Simulation summary

formula & space group & case & functional & remark & Fermi surface area (both spin channels included) [Å⁻²] & Fermi velocity averaged over the Fermi surface [×10⁵ m/s] & Fermi-level DOS per atom [states/(eV atom)] \\
\hline
L21 Ni$_2$TaAl & - & - & RPBE & not checked against measurements; the lattice has imaginary phonons at 295 K in one or more functionals & 24.8 & 3.99 & 0.559 \\
Li2IrIn & F-43m & - & RPBE & not checked against measurements & 25.3 & 8.10 & 0.324 \\
L12 zirconium trialuminide & Pm$\bar{3}$m, #221 & - & RPBE & not checked against measurements & 31.5 & 8.62 & 0.441 \\
β-ZrSi & Cmcm & - & LAK & not checked against measurements & 13.1 & 6.47 & 0.239 \\
D022 tantalum trialuminide & - & Strukturbericht D0_22 & LAK & not checked against measurements & 5.66 & 4.60 & 0.193 \\
C54 titanium disilicide & Fddd, #70 & a < b < c & HSE06 & not checked against measurements & 24.5 & 8.24 & 0.293 \\
tetragonal calcium nickel nitride (CaNiN) & P4$_2$/mmc, #131 & - & r2SCAN + spin-orbit coupling & not checked against measurements & 21.9 & 4.66 & 0.428 \\
niccolite (nickel arsenide) & - & - & LAK & not checked against measurements; the lattice has imaginary phonons at 295 K in one or more functionals & 34.3 & 7.93 & 0.416 \\
orthorhombic MgAlSi & Pnma, #62 & - & TASK & not checked against measurements & 19.4 & 10.3 & 0.221 \\
tetragonal Pt$_5$AgSi & P4/mmm, #123 & - & PBEsol & not checked against measurements & 37.7 & 5.84 & 0.761 \\
CuAl2-type AgIn$_2$ & - & - & HSE06 & not checked against measurements & 32.4 & 14.5 & 0.338 \\
D019 Al$_3$Y & P6$_3$/mmc, #194 & - & TASK & not checked against measurements & 17.3 & 7.71 & 0.300 \\
tetragonal CuAuSn & I4/mmm, #139 & - & TASK & not checked against measurements & 28.6 & 12.7 & 0.268 \\
B2 PdCu & Pm$\bar{3}$m, #221 & - & LAK & not checked against measurements & 27.8 & 8.19 & 0.412 \\
Pd2Si & P-62m & - & TASK & not checked against measurements & 16.5 & 8.34 & 0.179 \\
orthorhombic V$_3$PN & Cmcm, #63 & - & LAK & not checked against measurements & 25.4 & 3.25 & 0.586 \\